Calculated properties

PBEsol + defect scattering theory run on Pd-Al compound Pd2Al3 in P-3m1, trigonal, palladium-on-aluminum antisite (Pd_Al), Wyckoff position 1a of Al (remark: not checked against measurements) finished: residual resistivity in the dilute limit (averaged over directions) = 12.0 μΩ cm per at.%
optB88-vdW//r²SCAN+rVV10 run on a-SiO2 with a surface OH coverage of 4.1 per nm², reaction iPrOH → OiPr* + H* (by O-H scission, opening one of the surface's Si-O bonds; iPrOH = isopropanol), 1.45 nm² supercell (remark: r2SCAN+rVV10 missed its lab check on barriers; a higher saddle may lie on the way; a lower path may exist; one patch of a glass that a learned potential made; the slab has a lower form) finished: activation barrier (from the adsorbed state) = 1.50 eV, transition-state energy (relative to the separated reactants) = 0.28 eV
HSE06 (partly with r²SCAN force constants) + T-matrix and Boltzmann transport run on cubic boron arsenide, fluorine at the arsenic position (F_As), charge q = 0, with off-site relaxation of F, n_def = 1×10²⁰ cm⁻³ (remark: the same calculation in r2SCAN missed its lab check; from a small supercell, whose images affect the defect strongly) finished: lattice thermal conductivity at 300 K (free paths limited by boundaries to 20 nm) = 16.0 W/(m K), lattice thermal conductivity at 300 K (free paths limited by boundaries to 100 nm) = 33.4 W/(m K), lattice thermal conductivity at 300 K (free paths limited by boundaries to 1000 nm) = 52.8 W/(m K)
one-shot HSE06 on r²SCAN+rVV10 orbitals and geometries run on slab model of the monoclinic HfO2 (-101) surface (P21/c, free-standing, 8 cation layers), substitutional NH on O sites, 3 per side per 35 Å² cell (remark: not checked against measurements; sensitive to the arrangement of H; the k-mesh can miss a band edge) finished: ionisation energy (mean of both faces) = 5.36 eV, electron affinity (mean of both faces) = 0.73 eV, computed band gap (counting any surface states) = 4.63 eV
harmonic transition-state theory on RPBE//rev-vdW-DF2 run on reaction 2 NH* → NH2* + N* on Hf/N-terminated HfN(100) (remark: the program warned about an electronic state) finished: log10 of the backward rate constant in s⁻¹ (300 °C, per site at unit coverages) = 10.8
rev-vdW-DF2 on r²SCAN+rVV10 geometries run on amorphous sp²-bonded BN, one Xe atom, at one cell's lowest site, centred 3.22 Å from the nearest atom of the undisturbed glass, closest contact Xe to B 3.23 Å (remark: not checked against measurements; the glass is a bond-switching model) finished: solution energy (from the free gas, negative if bound) = -0.41 eV
ωB97M-V//ωB97X-D3(BJ) run on gas-phase dissociative ionization e⁻ + ZnMe(hfac) → Zn(hfac)⁺ + CH3 + 2 e⁻, hfac: hexafluoroacetylacetonato (remark: not checked against measurements) finished: thermochemical threshold energy at 0 K = 11.02 eV
HSE06-D3(BJ)//r²SCAN+rVV10 run on (2×1) Ge(100) with one fluorine atom chemisorbed on each atom of the surface dimers, etch step (*Ge)2(*GeF)GeF + HF(g) → (*Ge)(*GeF)GeF2 + *GeH (HF breaking the Ge-Ge back bond), 1.28 nm² surface cell (remark: r2SCAN+rVV10 missed its lab check on barriers) finished: activation barrier (from the adsorbed state) = 1.85 eV, transition-state energy (relative to the separated reactants) = 1.38 eV, reverse barrier = 1.01 eV
r²SCAN+rVV10 run on clean Si(001)-(2×1) apart from the reaction site, reaction Si2H5* → SiH2* + SiH3* (decomposition of an adsorbed fragment; the group's SiH3 moves to a surface Si atom that is three or more bonds from its site, and its Si atom bonds to a surface Si atom that is bonded to its site) at neighbouring atoms of two dimers in one row (Si-Si2H5 and Si-H), 2.36 nm² surface cell (remark: not checked against measurements; a bare dimer is flat rather than buckled in some state; its electronic state is in doubt) finished: reaction energy (to the product, at the best site found) = -1.08 eV
LDA run on perovskite modification of GdScO3, epitaxial (001) film at -1% misfit strain, P21/m symmetry, apc ≤ bpc, single-domain state at 0 K, strain held fixed (remark: not checked against measurements) finished: mean static permittivity = 23.7, static permittivity normal to the film = 24.6, static permittivity along a = 21.2, static permittivity along b = 25.4, static permittivity along c = 24.5
HSE run on Ni-Sn compound Ni3Sn in Pmmn, orthorhombic, a < b setting (remark: not checked against measurements; this method has a lower state, which isn't used) finished: Fermi surface area summed over both spins = 30.7 Å⁻², mean Fermi velocity = 6.45 ×10⁵ m/s, density of states at the Fermi level = 0.384 states/(eV atom)
B2GP-PLYP-D3(BJ)//ωB97X-D3(BJ) run on dissociative attachment process e + HNSi → Si⁻ + NH in the gas phase, parent molecule: iminosilylene (remark: not checked against measurements) finished: thermochemical threshold energy at 0 K = 5.21 eV
r²SCAN-D4//ωB97X-D3(BJ) run on the gas-phase dissociative electron attachment e⁻ + BH2(PH3) → BH2⁻ + PH3 (remark: not checked against measurements; a ground state's spin is unsure) finished: thermochemical threshold energy at 0 K = 1.22 eV
HSE06 (relaxed in HSE06) run on interstitial H2 molecule in a-InGaZnO of composition In:Ga:Zn = 5:1:6, averaged over void-adjacent sites (remark: a learned potential made the glass; not checked against measurements) finished: lowest single-hop barrier (charge 0, from H2 to one H on metal and a hydroxyl) = 0.44 eV, lowest single-hop barrier (charge 0, H2 moves to another place) = 1.05 eV
harmonic transition-state theory on RPBE//rev-vdW-DF2 run on cyclo[CH(O)CHCHCHCHCH]_ad + O_ad → cyclo[CCHCH(O)CHCHCH]_ad + OH_ad on the (0001) surface of Ru finished: log10 of the forward rate constant in s⁻¹ (200 °C, per site at unit coverages) = -5.0, log10 of the forward rate constant in s⁻¹ (300 °C, per site at unit coverages) = -1.8, log10 of the forward rate constant in s⁻¹ (400 °C, per site at unit coverages) = 0.4, log10 of the backward rate constant in s⁻¹ (300 °C, per site at unit coverages) = 6.6
DD-RSH-CAM run on MgAl2O4 spinel in Fd-3m, interstitial Cr (remark: a lower state may be missing; the carriers may be the host's own; a charge may not be stable; this method missed its lab check) finished: highest stable charge = 4 e